Simulation summary

| Formula | Case | Theory | Remark | Log10 of the uptake rate on W(110) over that on SiO2 (150 °C) | Log10 of the uptake rate on W(110) over that on SiO2 (250 °C) | Log10 of the uptake rate on W(110) over that on SiO2 (350 °C) |
|---|---|---|---|---|---|---|
| clean W(110) vs. amorphous SiO2 with 4.1 OH/nm² | initial uptake of bis(cyclopentadienyl)dimethylhafnium after the inhibitor 3-hexyne (100 Pa; a full layer wherever it stays), precursor gas at 10 Pa | transition-state theory on rev-vdW-DF2//r2SCAN+rVV10 (no better than guessing on published processes) | this method missed its lab check on sticking probabilities; first steps on ideal surfaces, not a film's selectivity; one patch of a glass that a learned potential made; the slab has a lower form; this approach missed its lab check on selectivity; uptake on W(110) may be too low | -36.7 | -31.2 | -28.0 |